r2SCAN gives H interstitial in 4:1:1 (In:Ga:Zn) amorphous In-Ga-Zn oxide (174-atom model no. 4, E_F = E_CBM, chemical potential from ½H2) (remark: a learned potential made the glass; not checked against measurements; the trap may ionise in a larger cell; includes a lasting rearrangement of the glass) a most-stable-site formation energy (charge -1, OH plus two adjacent trapped electrons) of 0.45 eV. HSE06 predicts that interstitial H in amorphous In-Ga-Zn oxide (In:Ga:Zn = 2:3:1) (174-atom sample no. 3, Fermi level at the conduction band minimum, against ½H2) (remark: a learned potential made the glass; not checked against measurements) has a ΔE_f of the most stable configuration among the sites, q = +1 of -0.78 eV and a ΔE_f(q = -1) at the lowest-energy site, with q = -1 limited to the hydride of 0.56 eV. HISS predicts that an O vacancy in amorphous Ga-Zn oxide (Ga:Zn = 5:1) (174-atom sample no. 7, Fermi level at the conduction band minimum, against ½O2) (remark: a learned potential made the glass; not checked against measurements) has a ΔE_f of the most stable configuration among the sites, q = +2 of 4.82 eV and a ΔE_f of the most stable configuration among the sites, q = 0 of 3.33 eV. r2SCAN gives a-Ga2O3 with interstitial H (180-atom model no. 2, E_F = E_CBM, chemical potential from ½H2) (remark: a learned potential made the glass; not checked against measurements) a ΔE_f of the most stable configuration among the sites, q = +1 of -0.30 eV and a ΔE_f(q = -1) at the lowest-energy site, with q = -1 limited to the hydride of -0.07 eV. HISS gives H interstitial in amorphous InGaZnO4 (cooling rate 270 K/ps) (168-atom model no. 5, E_F = E_CBM, chemical potential from ½H2) (remark: a learned potential made the glass; not checked against measurements; includes a lasting rearrangement of the glass) a most-stable-site formation energy (charge -1, OH plus two adjacent trapped electrons) of -1.56 eV. r2SCAN gives oxygen vacancy in amorphous indium–gallium–zinc oxide (In:Ga:Zn atomic ratio 5:1:6) (162-atom model no. 6, E_F = E_CBM, chemical potential from ½O2) (remark: a learned potential made the glass; not checked against measurements) a ΔE_f of the most stable configuration among the sites, q = +2 of 1.92 eV and a ΔE_f of the most stable configuration among the sites, q = 0 of 2.67 eV. r2SCAN predicts that H_i in a-In-Zn-O (In:Zn = 5:1) (174-atom model no. 5, E_F = E_CBM, chemical potential from ½H2) (remark: a learned potential made the glass; not checked against measurements; the trap may ionise in a larger cell; includes a lasting rearrangement of the glass) has a most-stable-site formation energy (charge -1, OH plus two adjacent trapped electrons) of 0.09 eV. HISS gives oxygen vacancy in amorphous indium–gallium–zinc oxide (In:Ga:Zn atomic ratio 2:1:2) (161-atom model no. 2, E_F = E_CBM, chemical potential from ½O2) (remark: a learned potential made the glass; not checked against measurements) a ΔE_f of the most stable configuration among the sites, q = +2 of 2.68 eV and a ΔE_f of the most stable configuration among the sites, q = 0 of 2.34 eV.